compound, symmetry, method, energy of mixing from Cs2Ga2As2O and Cs2Ga2Bi2O in the C2/m structure [meV/atom]
Cs₂Ga₂BiAsO, "Cm, #8", SCAN+rVV10, 30.43